Calculated properties

[harmonic transition-state theory on rev-vdW-DF2] the reaction CH3CH2OH* → CH2CH2OH* + H* on Mo(110) precovered with 1.1 PhMe per nm², 1.75 nm² cell (remark: this method missed its lab check on clean surfaces' barriers): decadic logarithm of the forward rate coefficient in s⁻¹ at 200 °C = 5.7, decadic logarithm of the forward rate coefficient in s⁻¹ at 300 °C = 6.8, decadic logarithm of the forward rate coefficient in s⁻¹ at 400 °C = 7.6, log10 of the site-normalized backward rate constant in s⁻¹ at unit coverages, 300 °C = 1.8
[harmonic transition-state theory on optB88-vdW//rev-vdW-DF2] elementary reaction TiF4(ads) + SiCl3(ads) → TiF3(ads) + SiCl3F(ads) on the Si/Ti-terminated (131) surface of C54-TiSi2 in the a < b < c setting (remark: the same calculation in rev-vdW-DF2 missed its lab check on barriers; further bonds break past the saddle): log10 of the forward rate constant in s⁻¹ at 200 °C, per site at unit coverages = -1.7, log10 of the forward rate constant in s⁻¹ at 300 °C, per site at unit coverages = 0.8, log10 of the forward rate constant in s⁻¹ at 400 °C, per site at unit coverages = 2.5, log10 of the site-normalized backward rate constant in s⁻¹ at unit coverages, 300 °C = 11.2
[harmonic transition-state theory on RPBE//rev-vdW-DF2] Ru(CH2CHCHCH2)(CO)3* dissociation to Ru(CH2CHCHCH2)(CO)2* + CO* on CO-precovered Ru(0001) (7.5 CO nm⁻²), 1.59 nm² cell (remark: the saddle has no imaginary mode on a rigid slab; may be too fast, as any rise to the separated fragments isn't counted; the reactant is unbound in this method, so this means little): decadic logarithm of the forward rate coefficient in s⁻¹ at 200 °C = 13.0, decadic logarithm of the forward rate coefficient in s⁻¹ at 300 °C = 13.1, decadic logarithm of the forward rate coefficient in s⁻¹ at 400 °C = 13.1
[harmonic transition-state theory on RPBE//rev-vdW-DF2] the reaction HCOOH* → HCOO* + H* on Ir(111) precovered with 1.2 (EtCp) per nm², 1.61 nm² cell (remark: the reactant is unbound in this method, so this means little): decadic logarithm of the forward rate coefficient in s⁻¹ at 200 °C = 12.1, decadic logarithm of the forward rate coefficient in s⁻¹ at 300 °C = 12.3, decadic logarithm of the forward rate coefficient in s⁻¹ at 400 °C = 12.4
[harmonic transition-state theory on r²SCAN+rVV10//rev-vdW-DF2] reaction Al(iPr-amd)Cl2* → AlCl2* + iPr-amd* on Al/Cu-terminated η2-CuAl(001) (axes b < c < a), iPr-amd: N,N'-diisopropylacetamidinate (remark: the same calculation in rev-vdW-DF2 missed its lab check on barriers): decadic logarithm of the forward rate coefficient in s⁻¹ at 200 °C = 9.3, decadic logarithm of the forward rate coefficient in s⁻¹ at 300 °C = 9.8, decadic logarithm of the forward rate coefficient in s⁻¹ at 400 °C = 10.2, log10 of the site-normalized backward rate constant in s⁻¹ at unit coverages, 300 °C = 9.4, log10 γ at 300 °C, γ = reaction probability per gas-surface collision = 0.0
[harmonic transition-state theory on RPBE//rev-vdW-DF2] Si3H8* dissociation to SiH3SiHSiH3* + H* on the (112) face of Si-terminated tetragonal WSi2 carrying 4.0 N(CH3)2 per nm², 1.24 nm² cell (remark: the reactant is unbound in this method, so this means little): decadic logarithm of the forward rate coefficient in s⁻¹ at 200 °C = -13.3, decadic logarithm of the forward rate coefficient in s⁻¹ at 300 °C = -9.2, decadic logarithm of the forward rate coefficient in s⁻¹ at 400 °C = -6.2
[harmonic transition-state theory on r²SCAN+rVV10//rev-vdW-DF2] the reaction RhO(chd)* → RhO* + chd* on Rh(100), chd: 1,3-cyclohexadiene (remark: the same calculation in rev-vdW-DF2 missed its lab check on barriers): decadic logarithm of the forward rate coefficient in s⁻¹ at 200 °C = 8.1, decadic logarithm of the forward rate coefficient in s⁻¹ at 300 °C = 8.9, decadic logarithm of the forward rate coefficient in s⁻¹ at 400 °C = 9.4, log10 of the site-normalized backward rate constant in s⁻¹ at unit coverages, 300 °C = 8.2
[harmonic transition-state theory on RPBE//rev-vdW-DF2] *TiI2 → *TiI + *I on the Si/Ti-terminated Ti5Si3(0001) facet: decadic logarithm of the forward rate coefficient in s⁻¹ at 200 °C = 11.4, decadic logarithm of the forward rate coefficient in s⁻¹ at 300 °C = 11.6, decadic logarithm of the forward rate coefficient in s⁻¹ at 400 °C = 11.7